Computed values

Formula, Space group, System, Method, Remark, Result
reaction RuF₂(NH₂)(g) + e⁻ → RuF(NH₂)⁺(g) + F⁻(g) + e⁻, -, -, PBE0-D3(BJ)//ωB97X-D3(BJ), not checked against measurements; a ground state's spin is unsure, thermochemical threshold E_th(0 K) 9.26 eV
one Rh atom on free-standing monolayer h-BN with a single N vacancy, -, where it lands from below, r2SCAN+rVV10, -, "Bader effective charge of Rh, positive for electron loss -0.76 e; Rh magnetic moment (Hirshfeld) 0.00 Bohr magnetons; M_tot 0 Bohr magnetons; shortest Rh–B distance d_min 1.95 angstrom"
t-Hf₀.₅Zr₀.₅O₂:Gd (P42/nmc) with 6.25% Gd on the cation sublattice and 1.56% charge-compensating V_O on the O sublattice, -, "σ = 0, single SQS configuration, Hf₁₅Zr₁₅Gd₂O₆₃", r2SCAN+rVV10, "the tetragonal cell is distorted, and is tetragonal only on average; the atoms moved further after the cell was relaxed, which leaves some stress", density 8.288 g/cm³
amorphous InGaZnO4 of low density (4.75 g/cm³), -, "O atom (bonded to 1 In, 1 Ga and 2 Zn; 3.08 Å from the defect) at an O vacancy holding two H (charge +2; as one H on metal and a hydroxyl; the missing O was bonded to 1 Ga and 2 Zn; nearest metals Ga at 1.8 Å, Zn at 2.5 Å, Zn at 2.8 Å, In at 3.1 Å and Ga at 3.7 Å)", LAK on r2SCAN geometries, such values missed their lab check; a learned potential made the glass, ¹⁷O QCC (C_Q) 1.65 MHz
HfCl₄/NiO(100) adsorption system with a bare substrate, -, "non-dissociative adsorption, θ = 0.73 nm⁻²", rev-vdW-DF2//r2SCAN+rVV10, not checked against measurements; no Hubbard U, adsorption energy E_ads (negative = exothermic) -2.65 eV
clean (111) surface of copper, -, "inhibitor layer of butanethiol (bound by BuSH → C4H9S* + ½ H2), A = 1.48 nm² per cell", rev-vdW-DF2//r2SCAN+rVV10, r2SCAN+rVV10 missed its lab check on layers' densities and losses, "ΔE_rxn per added molecule, 0 → 0.7 nm⁻² -1.20 eV; ΔE_rxn per added molecule, 0.7 → 1.3 nm⁻² -1.25 eV; ΔE_rxn per added molecule, 1.3 → 2 nm⁻² -1.37 eV; ΔE_rxn per added molecule, 2 → 2.7 nm⁻² -1.31 eV; ΔE_rxn per added molecule, 2.7 → 3.4 nm⁻² -1.35 eV; ΔE_rxn per added molecule, 3.4 → 4 nm⁻² -1.43 eV"
gas-phase reaction MnCp2 + H2O → MnCp(OH) + CpH, -, -, CCSD(T)//PBE0-D3(BJ), not checked against measurements; the saddle lies below the separated products; a ground state's spin is unsure; the barrier from the reactants' complex may be much higher, "ΔH‡ (298 K), one step, relative to separated reactants 37.2 kJ/mol"
second intermediate in the aqueous oxidation of the Ge-Si bond of Ge(SiH3)(OH)2-SiH3 (a cluster model of SiGe) by H2O2, -, "3 further explicit waters, etchant at 1 mol/L, multistep oxidation; at this point: with the bond broken and nothing in its place", B3LYP-D4/C-PCM, -, interatomic distance r(Ge-Si) for the bond to the departing group 5.553 angstrom
β-Si₃N₄(0001) surface with 6.0 NH₂/nm² and 6.0 NH/nm², -, "reaction N-H* + SiH3(NSi2H6) → N-SiH3* + disilazane (first ligand exchange), A = 1.50 nm² per surface cell", r2SCAN+rVV10, -, "ΔZPE‡ (transition state minus adsorbed state) -0.03 eV; zero-point vibrational contribution to the energy of the activated complex, relative to the separated reactants 0.01 eV; ΔZPE_ads before reaction 0.04 eV; zero-point correction to ΔE_rxn, from the separated reactants to the separated products -0.02 eV"
reaction 1/2 [Cu(iPr-amd)]2(g) + 3 AlH3(N(CH3)3)(g) → CuAl2(s) + AlH2(iPr-amd)(g) + 3 N(CH3)3(g) + 7/2 H2(g), -, "iPr-amd: N,N'-diisopropylacetamidinate", ωB97M-V with measured sublimation enthalpies and rev-vdW-DF2's formation energy of the solid, this method missed its lab check, ΔH_r at 298 K -1.24 eV
molybdenum nitride Mo₂N, No. 141, "O randomly substituted for N, 3.1 defects per 100 lattice sites, i.e. 9% of the N sublattice", r2SCAN on PBEsol geometries, "the perfect host distorts too; even the perfect host changes shape in PBEsol, so it may not keep this structure", rough proportion of the projected density of states (PDOS) at the Fermi energy due to molybdenum 95 %; rough proportion of the projected density of states (PDOS) at the Fermi energy due to nitrogen 4 %; rough proportion of the projected density of states (PDOS) at the Fermi energy due to oxygen 1 %
"Ru(0001)-p(2×2)-O (θ = 1/4, hcp sites)", -, "Mo atom (in Cl3MoO; bonded to O and 3 Cl, and to O and Ru of the surface) of reacted MoOCl4 (split into Cl3MoO (on O and Ru) and Cl (on Ru)), adsorbate coverage of 0.99 per nm²", r2SCAN+rVV10, other products may be lower, bond length d(Mo-O) 1.67 angstrom; min. Mo-Cl bond distance 2.30 angstrom; length of the longest molybdenum–chlorine bond 2.48 angstrom; adsorbate–substrate bond distance d(Mo–O) 2.36 angstrom; adsorbate–substrate bond distance d(Mo–Ru) 2.48 angstrom; height relative to the topmost heavy atom of the surface before adsorption 1.3 angstrom